According to transition-state theory on r2SCAN+rVV10 (no better than guessing on published processes), the initial uptake of Mo(CO)6 with no inhibitor on bare CoSi2(111), ending in a Si-Co-Si trilayer versus amorphous SiO2 with 4.1 OH per nm² (precursor gas at 10 Pa) (remark: this method missed its lab check on sticking probabilities; first steps on ideal surfaces, not a film's selectivity; one patch of a glass that a learned potential made; the limits are for a further step that takes 1 s or no time; the slab has a lower form; this approach missed its lab check on selectivity; uptake on CoSi2(111) is rough) has a lower-bound estimate of the decadic logarithm of the uptake-rate ratio of CoSi$_{2}$(111) to SiO$_{2}$ at 250 °C of 6.3, a lower-bound estimate of the decadic logarithm of the uptake-rate ratio of CoSi$_{2}$(111) to SiO$_{2}$ at 350 °C of 2.8, an upper bound on log10(r_CoSi$_{2}$(111)/r_SiO$_{2}$) at 250 °C of 8.2 and an upper bound on log10(r_CoSi$_{2}$(111)/r_SiO$_{2}$) at 350 °C of 6.4.